With harmonic transition-state theory on RPBE//rev-vdW-DF2, we obtain for *CH₃CH₂OH → *CH₃CH₂O + *H on PF₃*-precovered Ir(111), 2.9 PF₃* nm⁻² (surface cell area 1.03 nm²) a log10 of the forward rate coefficient in s⁻¹ at 200 °C of 4.9, a log10 of the forward rate coefficient in s⁻¹ at 300 °C of 6.2, a log10 of the forward rate coefficient in s⁻¹ at 400 °C of 7.2 and a 300 °C reverse rate constant per site at unit coverages, log10(k/s⁻¹) of 9.9.